First-principles data

optB88-vdW run on ZrNbSn4S6Se6 (space group P3m1, #156) (remark: doubtful: it includes the strain energy of another functional's geometry) finished: mixing energy relative to NbSn2S3Se3 and ZrSn2S3Se3 in the P3m1 structure = 3.107 meV atom⁻¹